ZrWS3Se (Pm) by r2SCAN+rVV10 → lattice constant a 5.994 Å, lattice constant b 3.438 Å, lattice constant c 6.001 Å, density 6.046 g/cm³, mean distance to the nearest neighbour 2.477 Å, mean distance from W to its 6 nearest neighbours 2.464 Å
tetragonal titanium disulfide (I4₁/amd, no. 141), strontium-on-titanium substitution, 1 out of 8 by r2SCANh → calculated widest gap near the Fermi level 0.410 eV, calculated gap between filled and empty levels 0.000 eV, largest spin moment on one atom 0.000 μB; vs experiment: undoped TiS2 (C6, P-3m1): optical gap = 0.7 eV (298 K, Ti1+xS2, x near 0)
tetragonal ordered TiIn₀.₈Al₀.₂ (P4/mmm, no. 123) by HSEsol → density of states within about 0.2 eV of the Fermi level 0.497 states/eV per atom
monoclinic Pd-Ag-Sn compound Pd₆Ag₅Sn (P2/m, no. 10), neutral palladium vacancy (next to 6 Ag, 4 Pd and 2 Sn), 24 atoms per supercell by DFT-r2SCAN → mean outward shift of the defect site's first shell of neighbours -0.036 Å, largest shift of a host atom 0.103 Å
LaRhGe, (11-20) film, about 8 Å thick (on the ordered crystal's own axes) by DFT (LDA) → work function 4.1 eV
orthorhombic ordered Mg₂.₅Zn₀.₅N₂ (Pmmn, no. 59), silicon-on-nitrogen substitution (6-fold site), 1 out of 16 by DFT-PBEsol → substitution energy 3.9 eV
Cs4ZnAs2 (R-3m), (11-20) surface, 15.4 Å film by vdW-DF3-opt1 → ionization energy 2.6 eV
cubic titanium nitride Ti₄N (Pm-3m, no. 221), neutral nitrogen vacancy, 35 atoms per supercell by DFT-r2SCAN → mean outward shift of the defect site's first shell of neighbours 0.014 Å, largest shift of a host atom 0.064 Å
Zr3Ta5C8 (C2/m), neutral Ta vacancy (site 3 of 3), 48-atom cell, from the pure elements by DFT-r2SCAN → defect formation energy 7.2 eV
RbCO2 (Pbam), (010) surface, 22.6 Å film by DFT-r2SCAN → mean distance to the nearest neighbour 1.668 Å, distance between the film's outermost nuclei 20.92 Å, shortest distance between two atoms 1.222 Å
cubic Ti-Ir compound Ti₃Ir (Fm-3m, no. 225), (110) face, film thickness 11.0 Å by DFT-r2SCAN → density of states within about 0.2 eV of the Fermi level 1.562 states/eV per atom
orthorhombic francium silver sulfide FrAgS (Cmcm, no. 63) by DFT-r2SCAN → volume 36 Å³/atom
W2SeTe3, Mo substituting for W (next to 2 Se and 4 Te) in a sheet, 1 in 12 by HSEsol → calculated widest gap near the Fermi level 1.586 eV, calculated gap between filled and empty levels 1.586 eV
scheelite-type zirconium silicate, hydrogen-on-oxygen substitution, 1 out of 16 by DFT-r2SCAN → net spin moment of the cell 1 μB, largest spin moment on one atom 0.260 μB
rhombohedral Mg-Pd-Sn compound MgPd₄Sn₂ (R-3m, no. 166), platinum-on-palladium substitution (5-fold site), 1 out of 16 by DFT-HSE06 → density of states within about 0.4 eV of the Fermi level 0.375 states/eV per atom
manganese platinum selenide MnPt₂Se₆, phosphorus-on-selenium substitution (next to 1 Mn and 2 Pt) in a sheet, 1 out of 18 by DFT-r2SCAN (remark: doubtful) → ionization energy 5.6 eV
Ni3Sn-type AlLa₃ (P6₃/mmc, no. 194), (0001) face, film thickness 10.7 Å by r2SCAN+SOC → surface energy 0.8 J/m2
Rh3Zn2Al (Cmmm), (010) surface, 18.9 Å film by DFT-PBEsol → density of states within about 0.2 eV of the Fermi level 0.413 states/eV per atom
zinc-blende aluminum nitride, lithium-on-aluminum substitution, 1 out of 27 by TASK → net spin moment of the cell 1.998 μB, largest spin moment on one atom 0.295 μB
CsRbAu2S4 (P4/m) by DFT-r2SCAN → mean electron mass 0.60 m_e
tetragonal Mo-Ni-Ga compound MoNi₃Ga₂ (P4/mmm, no. 123) by DFT-PBEsol → density of states within about 0.4 eV of the Fermi level 0.682 states/eV per atom
tetragonal Zn-Al compound ZnAl₃ (P4/mmm, no. 123), (110) face, film thickness 10.0 Å by HISS → calculated band gap 0.0 eV
La3Pt3Ge (P-1) by DFT-HSE06 → density of states within about 0.4 eV of the Fermi level 0.604 states/eV per atom
rhombohedral antimony telluride (R-3m, no. 166), nickel-on-antimony substitution, 1 out of 14 by rVV10 (remark: doubtful) → substitution energy 0.9 eV
SrPbSe2 (R-3m), neutral Cu interstitial, 28-atom cell, from the pure elements by DFT-PBEsol → defect formation energy 1.9 eV
Nb2NiAl3 (R-3m) by PBEsol+DMFT → largest lasting moment of a d shell in the paramagnet 0.111 μB, largest instantaneous moment of a d shell 1.740 μB, mass enhancement of the quasiparticles 1.149
monoclinic Pd-Au-Sn compound PdAu₂Sn₂ (C2/c, no. 15), (001) face, film thickness 13.1 Å by DFT-r2SCAN → mean distance to the nearest neighbour 2.733 Å, distance between the film's outermost nuclei 11.99 Å, shortest distance between two atoms 2.666 Å
hexagonal magnesium zinc sulfide MgZn₂S₃ (P6₃mc, no. 186), chlorine-on-sulfur substitution (next to 3 Mg and 1 Zn), 16.7% Cl doping by PBEsol+D3 (remark: doubtful: the cells may be in different spin or electronic states, so their differences needn't come from the stated change) → calculated widest gap near the Fermi level 0.838 eV
monoclinic iron cobalt phosphide Fe₃CoP₄ (Pm, no. 6) by DFT-PBEsol → density of states within about 0.4 eV of the Fermi level 0.528 states/eV per atom, largest spin moment on one atom 0.282 μB
orthorhombic Mo-Pd compound Mo₃Pd₁₃ (Amm2, no. 38), neutral molybdenum vacancy (next to 1 Mo and 11 Pd), 32 atoms per supercell by HISS → density of states within about 0.4 eV of the Fermi level 0.539 states/eV per atom
cubic Er-Pd-Cu compound ErPdCu₄ (F-43m, no. 216), nickel-on-palladium substitution, 1 out of 4 by DFT-PBEsol (remark: doubtful: the cells may be in different spin or electronic states, so their differences needn't come from the stated change) → substitution energy 0.5 eV
rhombohedral zirconium gallium nitride Zr₂GaN (R3m, no. 160), (11-20) face, film thickness 4.8 Å by r2SCAN+SOC → work function 3.3 eV